Calculated properties

compound; space group; functional; result
cubic Ti7SiN8; Fm-3m; r²SCAN; "√⟨u²⟩ per Cartesian component for Ti at 0 K 0.039 Å; √⟨u²⟩ per Cartesian component for Si at 0 K 0.044 Å; √⟨u²⟩ per Cartesian component for N at 0 K 0.049 Å"
monoclinic ThB4O8; C2/c; r²SCAN; "√⟨u²⟩ per Cartesian component for Th at 0 K 0.027 Å; √⟨u²⟩ per Cartesian component for B at 0 K 0.048 Å; √⟨u²⟩ per Cartesian component for O at 0 K 0.049 Å"
BaFe2(P2O7)2; P-1; r²SCAN+U; "√⟨u²⟩ per Cartesian component for Ba at 0 K 0.042 Å; √⟨u²⟩ per Cartesian component for Fe at 0 K 0.039 Å; √⟨u²⟩ per Cartesian component for P at 0 K 0.040 Å; √⟨u²⟩ per Cartesian component for O at 0 K 0.058 Å"
orthorhombic Zr3Fe2Si3; Cmcm; r²SCAN; "√⟨u²⟩ per Cartesian component for Zr at 0 K 0.035 Å; √⟨u²⟩ per Cartesian component for Fe at 0 K 0.040 Å; √⟨u²⟩ per Cartesian component for Si at 0 K 0.046 Å"
orthorhombic LiH2PO3; Pna21; r²SCAN; "√⟨u²⟩ per Cartesian component for Li at 0 K 0.084 Å; √⟨u²⟩ per Cartesian component for H at 0 K 0.131 Å; √⟨u²⟩ per Cartesian component for P at 0 K 0.051 Å; √⟨u²⟩ per Cartesian component for O at 0 K 0.069 Å"
triclinic Ba2Cu2GaF12; P-1; r²SCAN; "√⟨u²⟩ per Cartesian component for Ba at 0 K 0.040 Å; √⟨u²⟩ per Cartesian component for Cu at 0 K 0.040 Å; √⟨u²⟩ per Cartesian component for Ga at 0 K 0.038 Å; √⟨u²⟩ per Cartesian component for F at 0 K 0.064 Å"
rhombohedral YScSe3; R3; r²SCAN+rVV10; "√⟨u²⟩ per Cartesian component for Y at 0 K 0.041 Å; √⟨u²⟩ per Cartesian component for Sc at 0 K 0.048 Å; √⟨u²⟩ per Cartesian component for Se at 0 K 0.043 Å"
triclinic MgTiO3; P-1; r²SCAN; "√⟨u²⟩ per Cartesian component for Mg at 0 K 0.052 Å; √⟨u²⟩ per Cartesian component for Ti at 0 K 0.040 Å; √⟨u²⟩ per Cartesian component for O at 0 K 0.058 Å"
tetragonal CuFeS2; I-42d; r²SCAN; "√⟨u²⟩ per Cartesian component for Cu at 0 K 0.052 Å; √⟨u²⟩ per Cartesian component for Fe at 0 K 0.047 Å; √⟨u²⟩ per Cartesian component for S at 0 K 0.051 Å"
orthorhombic BaNiF5; P212121; r²SCAN+U; "√⟨u²⟩ per Cartesian component for Ba at 0 K 0.038 Å; √⟨u²⟩ per Cartesian component for Ni at 0 K 0.039 Å; √⟨u²⟩ per Cartesian component for F at 0 K 0.064 Å"
orthorhombic CsBaPS4; Pnma; r²SCAN+rVV10; "√⟨u²⟩ per Cartesian component for Cs at 0 K 0.051 Å; √⟨u²⟩ per Cartesian component for Ba at 0 K 0.043 Å; √⟨u²⟩ per Cartesian component for P at 0 K 0.049 Å; √⟨u²⟩ per Cartesian component for S at 0 K 0.060 Å"
orthorhombic Ca5As4; Cmce; r²SCAN+rVV10; "√⟨u²⟩ per Cartesian component for Ca at 0 K 0.053 Å; √⟨u²⟩ per Cartesian component for As at 0 K 0.044 Å"
rhombohedral KPF6; R-3; r²SCAN; "√⟨u²⟩ per Cartesian component for K at 0 K 0.067 Å; √⟨u²⟩ per Cartesian component for P at 0 K 0.049 Å; √⟨u²⟩ per Cartesian component for F at 0 K 0.071 Å"
orthorhombic CsPrZnTe3; Cmcm; r²SCAN+rVV10; "√⟨u²⟩ per Cartesian component for Cs at 0 K 0.052 Å; √⟨u²⟩ per Cartesian component for Pr at 0 K 0.041 Å; √⟨u²⟩ per Cartesian component for Zn at 0 K 0.053 Å; √⟨u²⟩ per Cartesian component for Te at 0 K 0.042 Å"
rhombohedral Zn3GaRhO6; R3m; r²SCAN; "√⟨u²⟩ per Cartesian component for Zn at 0 K 0.042 Å; √⟨u²⟩ per Cartesian component for Ga at 0 K 0.036 Å; √⟨u²⟩ per Cartesian component for Rh at 0 K 0.029 Å; √⟨u²⟩ per Cartesian component for O at 0 K 0.052 Å"
K2BeO2; P21/c; r²SCAN; "√⟨u²⟩ per Cartesian component for K at 0 K 0.062 Å; √⟨u²⟩ per Cartesian component for Be at 0 K 0.065 Å; √⟨u²⟩ per Cartesian component for O at 0 K 0.072 Å"
tetragonal SrAu3Ge; P4/nmm; r²SCAN; "√⟨u²⟩ per Cartesian component for Sr at 0 K 0.048 Å; √⟨u²⟩ per Cartesian component for Au at 0 K 0.044 Å; √⟨u²⟩ per Cartesian component for Ge at 0 K 0.043 Å"
orthorhombic ordered In0.5Ga0.5N; Pmc21; r²SCAN; "√⟨u²⟩ per Cartesian component for In at 0 K 0.033 Å; √⟨u²⟩ per Cartesian component for Ga at 0 K 0.036 Å; √⟨u²⟩ per Cartesian component for N at 0 K 0.051 Å"
monoclinic CuGeO3; P21/c; r²SCAN; "√⟨u²⟩ per Cartesian component for Cu at 0 K 0.041 Å; √⟨u²⟩ per Cartesian component for Ge at 0 K 0.033 Å; √⟨u²⟩ per Cartesian component for O at 0 K 0.053 Å"
triclinic Ba2CoF6; P-1; r²SCAN+U; "√⟨u²⟩ per Cartesian component for Ba at 0 K 0.038 Å; √⟨u²⟩ per Cartesian component for Co at 0 K 0.042 Å; √⟨u²⟩ per Cartesian component for F at 0 K 0.069 Å"
orthorhombic MgB2C2; Pnnm; r²SCAN; "√⟨u²⟩ per Cartesian component for Mg at 0 K 0.053 Å; √⟨u²⟩ per Cartesian component for B at 0 K 0.050 Å; √⟨u²⟩ per Cartesian component for C at 0 K 0.050 Å"
orthorhombic CdGaON; Pca21; r²SCAN; "√⟨u²⟩ per Cartesian component for Cd at 0 K 0.039 Å; √⟨u²⟩ per Cartesian component for Ga at 0 K 0.036 Å; √⟨u²⟩ per Cartesian component for O at 0 K 0.056 Å; √⟨u²⟩ per Cartesian component for N at 0 K 0.050 Å"
tetragonal AcOCl; P4/nmm; r²SCAN; "√⟨u²⟩ per Cartesian component for Ac at 0 K 0.029 Å; √⟨u²⟩ per Cartesian component for O at 0 K 0.057 Å; √⟨u²⟩ per Cartesian component for Cl at 0 K 0.059 Å"
rhombohedral RbLaO2; R-3m; r²SCAN; "√⟨u²⟩ per Cartesian component for Rb at 0 K 0.051 Å; √⟨u²⟩ per Cartesian component for La at 0 K 0.034 Å; √⟨u²⟩ per Cartesian component for O at 0 K 0.064 Å"
CoCrSbO6; P42nm; r²SCAN+U; "√⟨u²⟩ per Cartesian component for Co at 0 K 0.032 Å; √⟨u²⟩ per Cartesian component for Cr at 0 K 0.034 Å; √⟨u²⟩ per Cartesian component for Sb at 0 K 0.028 Å; √⟨u²⟩ per Cartesian component for O at 0 K 0.051 Å"
orthorhombic CsHoZnTe3; Cmcm; r²SCAN+rVV10; "√⟨u²⟩ per Cartesian component for Cs at 0 K 0.051 Å; √⟨u²⟩ per Cartesian component for Ho at 0 K 0.038 Å; √⟨u²⟩ per Cartesian component for Zn at 0 K 0.051 Å; √⟨u²⟩ per Cartesian component for Te at 0 K 0.041 Å"
triclinic Ge2O3F2; P-1; r²SCAN; "√⟨u²⟩ per Cartesian component for Ge at 0 K 0.033 Å; √⟨u²⟩ per Cartesian component for O at 0 K 0.050 Å; √⟨u²⟩ per Cartesian component for F at 0 K 0.055 Å"
orthorhombic NdMnO3; Pnma; r²SCAN+U; "√⟨u²⟩ per Cartesian component for Nd at 0 K 0.032 Å; √⟨u²⟩ per Cartesian component for Mn at 0 K 0.037 Å; √⟨u²⟩ per Cartesian component for O at 0 K 0.056 Å"
rhombohedral Sr3MgPtO6; R-3c; r²SCAN; "√⟨u²⟩ per Cartesian component for Sr at 0 K 0.038 Å; √⟨u²⟩ per Cartesian component for Mg at 0 K 0.051 Å; √⟨u²⟩ per Cartesian component for Pt at 0 K 0.025 Å; √⟨u²⟩ per Cartesian component for O at 0 K 0.057 Å"
monoclinic LaCuMnSe3; P21/m; r²SCAN; "√⟨u²⟩ per Cartesian component for La at 0 K 0.037 Å; √⟨u²⟩ per Cartesian component for Cu at 0 K 0.052 Å; √⟨u²⟩ per Cartesian component for Mn at 0 K 0.054 Å; √⟨u²⟩ per Cartesian component for Se at 0 K 0.043 Å"
monoclinic Sr3Ge2P4; P21/c; r²SCAN+rVV10; "√⟨u²⟩ per Cartesian component for Sr at 0 K 0.044 Å; √⟨u²⟩ per Cartesian component for Ge at 0 K 0.041 Å; √⟨u²⟩ per Cartesian component for P at 0 K 0.051 Å"
orthorhombic MgPdPt2O6; Cmmm; r²SCAN; "√⟨u²⟩ per Cartesian component for Mg at 0 K 0.057 Å; √⟨u²⟩ per Cartesian component for Pd at 0 K 0.030 Å; √⟨u²⟩ per Cartesian component for Pt at 0 K 0.024 Å; √⟨u²⟩ per Cartesian component for O at 0 K 0.049 Å"